Simulation summary

Q: What does r²SCAN+rVV10 give for H2O adsorbed on a full inhibitor layer of hexafluoroacetylacetone (enol) (bound by Hhfac + OH* → C5HO2F6* + H2O; 2.5 per nm²) on amorphous HfO₂ surface with an OH density of 6.7 nm⁻² (1.19 nm² surface unit cell) (remark: one patch of a glass that a learned potential made)?
A: The shortest O–Hf distance between the molecule and the surface (O in the molecule, Hf in the surface) is 2.29 Å, the shortest H–F distance between the molecule and the surface (H in the molecule, F in the surface) is 2.06 Å and the net molecular charge in the adsorbed state (Bader partitioning) is 0.05 e.